Computed values

crystal  space group  functional  crystal density [g/cc]  E_compound − E_competing phases [meV/atom]  cohesive energy [eV atom⁻¹]
Sr3LaBi3  R3c, #161  r²SCAN+rVV10  6.72  -35  3.72
double perovskite cesium sodium bismuth chloride  -  r²SCAN+rVV10  3.78  -12  3.25